Computed values

We ran RPBE on a single Rh adatom at a triangular-microfacet step edge (B step) on the (0001) face of Hf (remark: the same calculation in r2SCAN+rVV10 missed its lab check on barriers; the program warned about an electronic state) and found that its diffusion barrier for hopping along the lower step edge is 0.115 eV, its Ea for step descent by hopping (initial state at the upper step edge) is 1.572 eV and its downhill exchange barrier at the step, from the upper edge is 0.709 eV.